Calculated properties

When monoclinic Zr3I2Br4 [Cm] (temperature: 300, doping: 20) is calculated with scattering in proportion to the density of states in r2SCAN with spin-orbit coupling, the Seebeck coefficient with 10²⁰ electrons per cm³ at 300 K, with scattering in proportion to the density of states is -113 μV/K and the Seebeck coefficient with 10²⁰ holes per cm³ at 300 K, with scattering in proportion to the density of states is 113 μV/K. When HgTiO3 [C2/m] (temperature: 300, doping: 20) is calculated with scattering in proportion to the density of states in r2SCAN with spin-orbit coupling, the Seebeck coefficient with 10²⁰ electrons per cm³ at 300 K, with scattering in proportion to the density of states is -110 μV/K and the Seebeck coefficient with 10²⁰ holes per cm³ at 300 K, with scattering in proportion to the density of states is 304 μV/K. When Ge5Te4Se [R3m] (temperature: 300, doping: 20) is calculated with scattering in proportion to the density of states in r2SCAN with spin-orbit coupling, the Seebeck coefficient with 10²⁰ electrons per cm³ at 300 K, with scattering in proportion to the density of states is -51 μV/K and the Seebeck coefficient with 10²⁰ holes per cm³ at 300 K, with scattering in proportion to the density of states is 79 μV/K. We ran scattering in proportion to the density of states in r2SCAN with spin-orbit coupling on tetragonal HoAgPF [P4/nmm] (temperature: 300, doping: 20) and found that its Seebeck coefficient with 10²⁰ electrons per cm³ at 300 K, with scattering in proportion to the density of states is 9 μV/K and its Seebeck coefficient with 10²⁰ holes per cm³ at 300 K, with scattering in proportion to the density of states is 75 μV/K. When NaBiSe2 [R-3m] (temperature: 300, doping: 20) is calculated with scattering in proportion to the density of states in r2SCAN with spin-orbit coupling, the Seebeck coefficient with 10²⁰ electrons per cm³ at 300 K, with scattering in proportion to the density of states is -8 μV/K and the Seebeck coefficient with 10²⁰ holes per cm³ at 300 K, with scattering in proportion to the density of states is 290 μV/K. When KBiSe2 [R-3m] (temperature: 300, doping: 20) is calculated with scattering in proportion to the density of states in r2SCAN with spin-orbit coupling, the Seebeck coefficient with 10²⁰ electrons per cm³ at 300 K, with scattering in proportion to the density of states is -17 μV/K and the Seebeck coefficient with 10²⁰ holes per cm³ at 300 K, with scattering in proportion to the density of states is 354 μV/K. We ran scattering in proportion to the density of states in r2SCAN on cubic Cu3N (temperature: 300, doping: 20) and found that its Seebeck coefficient with 10²⁰ electrons per cm³ at 300 K, with scattering in proportion to the density of states is -66 μV/K and its Seebeck coefficient with 10²⁰ holes per cm³ at 300 K, with scattering in proportion to the density of states is 144 μV/K.